compound	space group	system	method	result
copper gallium diselenide (CuGaSe2)	P63/mmc	+3% biaxial strain in (0001), no Poisson relaxation	DFT-PBEsol	strain energy 12.47 meV/atom; mean in-plane stress (negative in compression) 2.832 GPa
CoPt2RuSi4	Pm	-	DFT (LDA)	magnetic moment 0.00 μB per atom